Simulation summary

the P21/c monoclinic phase of ZrO<sub>2</sub> with Sc dopants at 12.5% of cation sites and charge-neutralizing O vacancies at 3.12% of sites (clamped to the polar phase's (001) plane at -2% biaxial strain, in its own lowest orientation, one quasi-random Zr28Sc4O62 cell) was studied in r2SCAN+rVV10 (remark: not checked against measurements; the polar phase is strongly distorted), where its energy above the polar Pca2_1 film equals -8.0 meV per formula unit. Within ωB97M-V//ωB97X-D3(BJ), gaseous CH2ClBr (name: bromochloromethane) is found to have a Br 4p contribution to the orbital occupied by the extra electron in the fragmented anion of 98 %. A Cu atom occupying an Al lattice site in Ru<sub>2</sub>Al<sub>3</sub> in I4/mmm (the lowest of the inequivalent sites, rich limits set by the pure elements or spontaneous vacancies, ignoring other compounds) was studied in PBEsol on r2SCAN geometries (remark: not checked against measurements), where its solution energy of Cu under Ru-rich conditions, relative to bulk Cu equals 0.54 eV and its solution energy of Cu under Al-rich conditions, relative to bulk Cu equals 1.66 eV. Within r²SCAN, interstitial argon atom at the Frank partial dislocation bounding an extrinsic stacking fault in Si (silicon) in Fd-3m (Burgers vector 1/3⟨111⟩, line along ⟨110⟩, fault plane (111), core structure: 5/7 ring, with every atom fourfold, one defect per 15.4 Å of line) is found to have a d<sub>NN</sub>(Ar), bulk, q = 0 of 2.55 Å, a net charge on the argon atom from Löwdin population analysis, for the bulk defect with total charge 0 of 0.30 e and a relaxation volume in the bulk, charge state 0 of 25.0 Å3. the transition state of the gas-phase ligand exchange MoO2(acac)2 + Al(CH3)3 → MoO2(acac)(CH3) + Al(acac)(CH3)2 (singlet path; acac: acetylacetonate) was studied in ωB97X-D3(BJ), where its imaginary frequency magnitude equals 46 cm-1 and its Hirshfeld partial charge summed over the first reactant's atoms equals 0.31 e. HCN* → CH* + N* on Si-terminated NbSi<sub>2</sub>(10-12) with 2.0 N nm⁻² preadsorbed (1.53 nm² cell) was studied in RPBE//rev-vdW-DF2 (remark: the surface itself rearranges; the search may have missed a lower arrangement of the layer), where its E<sub>a</sub> from the adsorbed reactant equals 0.98 eV, its reverse activation energy relative to the separately adsorbed products equals 1.72 eV and its transition-state energy relative to that on the clean surface, both referenced to the gas phase equals 0.19 eV. Within BEEF-vdW on rescaled rev-vdW-DF2 geometries, near-surface outward diffusion of atomic Cl in the Si-terminated PtSi(011) slab (axes b < a < c, 1.3 Cl atoms/nm², from its most stable site 2.37 to 4.73 Å deep to that on the surface) (remark: not checked against measurements; metastable, as a structure with a displaced host atom lies lower; the saddle leads to a state with a displaced host atom; not the effective barrier, as the route passes a lower minimum that would trap the atom) is found to have an energy of the saddle point relative to the starting site, without zero-point energy of 0.19 eV. the aqueous cleavage of the Ga-N bond of GaF2(H2O)-NHGa(OH)2(H2O) (a cluster model of GaN) by water (3 further explicit waters, in pure water, hydrolysis) was studied in ωB97M-V/SMD//B3LYP-D4 (remark: this method missed its lab check; the change with temperature is unreliable; the metal has fewer neighbors than in many solids, so may react far more easily than its film; the metal may hold too few waters; ωB97M-V's barriers on metals are below measured ones; forms with a further bridge, which can be much lower, were left out), where its free energy of activation ΔG<sub>act</sub> (80 °C, max. rise from reactants or any prior minimum) equals 58.5 kJ/mol, its base-10 logarithm of the per-bond Eyring rate (s⁻¹) in neat water at 80 °C equals 4.2, its free energy of activation ΔG<sub>act</sub> (160 °C, max. rise from reactants or any prior minimum) equals 73.2 kJ/mol and its base-10 logarithm of the per-bond Eyring rate (s⁻¹) in neat water at 160 °C equals 4.1. a 4-atom In cluster on 4H-SiC(0001), with one H on each top Si atom (lowest flat-lying form) was studied in r2SCAN+rVV10, where its minimum intra-cluster In-In bond length equals 2.96 Å, its minimum distance to surface H atoms equals 2.32 Å, its q<sub>B</sub>(cluster) equals 0.20 e, its μ<sub>spin</sub>(cluster), Hirshfeld equals 0.0 μ_B and its E<sub>adh</sub> (vs. isolated cluster at its as-adsorbed geometry, positive if bound) equals 0.75 eV. The ligand transfer F* + Al(CH3)2(OCH3) → OCH3* + AlF(CH3)2, which hands OCH3 to a top Zn atom (originally bonded to 4 F and 1 O) on fluorinated wurtzite ZnO(10-10), with 11.9 F per nm² (1.34 nm² cell) was studied in rev-vdW-DF2//r2SCAN+rVV10 (remark: r2SCAN+rVV10 missed its lab check on barriers; a higher saddle may lie on the way; a lower path may exist; the surface is metastable, as it has a lower form), where its barrier height measured from the adsorbed state equals 1.64 eV and its E<sub>TS</sub> relative to the separated reactants equals -0.44 eV. Within rev-vdW-DF2, the HCHO* → CH<sub>2</sub>* + O* step on a η2-CuAl(001) slab with Al/Cu termination, Miller indices referred to axes b < c < a (remark: this method missed its lab check) is found to have an E<sub>a</sub> from the adsorbed reactant of 0.96 eV and a transition-state energy relative to the gas-phase reactant of -1.22 eV. interstitial oxygen near the interfaces of SiO<sub>2</sub> with the two polar faces of GaN (0.1 Å into the GaN from interface 1, the Ga face, (0001), of GaN against SiO2, bonded to 2 Si at charge 0, bonded to 2 Ga at charge -2) was studied in r²SCAN (remark: one site in one model; the defect moves or rebonds away from this site; the same calculation in HSE06 missed its lab check), where its effective correlation energy U_eff at charge state -1 equals 0.33 eV.